When rhombohedral lead yttrium bismuth oxide Pb4Y3BiO14 [R-3m] is calculated with r2SCAN shifted to the HSE06 gap, the static refractive index n(0) is 2.23, the ε∞ is 4.95, the refractive index at 589 nm is 2.33, the Δn(λ → ∞) is 0.009, the refractive-index anisotropy at 589 nm is 0.006 and the direct-transition absorption onset at α = 1 × 10⁴ cm⁻¹ is 3.38 eV.
We ran r2SCAN shifted to the HSE06 gap on monoclinic Cd2(SeO4)(OH)2 [C2/c] and found that its static refractive index n(0) is 1.75, its ε∞ is 3.08, its refractive index at 589 nm is 1.78, its Δn(λ → ∞) is 0.016, its refractive-index anisotropy at 589 nm is 0.016 and its Abbe number Vd is 40.
We ran r2SCAN+rVV10 shifted to the HSE06 gap on trigonal aluminum selenide Al2Se3 [P3m1] and found that its static refractive index n(0) is 2.52, its ε∞ is 6.37, its refractive index at 589 nm is 2.67, its Δn(λ → ∞) is 0.071, its refractive-index anisotropy at 589 nm is 0.105 and its direct-transition absorption onset at α = 1 × 10⁴ cm⁻¹ is 3.04 eV.
We ran r2SCAN+rVV10 shifted to the HSE06 gap on monoclinic rubidium lithium beryllium bromide RbLiBeBr4 [P21/m] and found that its static refractive index n(0) is 1.76, its ε∞ is 3.10, its refractive index at 589 nm is 1.79, its Δn(λ → ∞) is 0.008, its refractive-index anisotropy at 589 nm is 0.008 and its Abbe number Vd is 40.
We ran r2SCAN+U shifted to the HSE06 gap on rhombohedral scandium aluminum chromium oxide Sc2AlCrO6 [R3] and found that its static refractive index n(0) is 2.00, its ε∞ is 3.99, its refractive index at 589 nm is 2.03, its Δn(λ → ∞) is 0.050, its refractive-index anisotropy at 589 nm is 0.053 and its Abbe number Vd is 41.
When pyrochlore Lu2Ti2O7 is calculated with r2SCAN shifted to the HSE06 gap, the static refractive index n(0) is 2.21, the ε∞ is 4.88, the refractive index at 589 nm is 2.28, the Abbe number Vd is 25, the direct-transition absorption onset at α = 1 × 10⁴ cm⁻¹ is 4.47 eV and the calculated absorption threshold measured from the band-gap energy is 0.15 eV.
When LuNiO3 perovskite [P21/c] is calculated with r2SCAN+U shifted to the HSE06 gap, the static refractive index n(0) is 3.21, the ε∞ is 10.3, the refractive index at 589 nm is 2.56, the Δn(λ → ∞) is 0.164, the refractive-index anisotropy at 589 nm is 0.282 and the direct-transition absorption onset at α = 1 × 10⁴ cm⁻¹ is 1.41 eV.
When monoclinic Cu2Ga2TeSe3 [C2] is calculated with r2SCAN shifted to the HSE06 gap, the static refractive index n(0) is 2.96, the ε∞ is 8.75, the refractive index at 589 nm is 3.38, the Δn(λ → ∞) is 0.024, the refractive-index anisotropy at 589 nm is 0.076 and the direct-transition absorption onset at α = 1 × 10⁴ cm⁻¹ is 1.38 eV.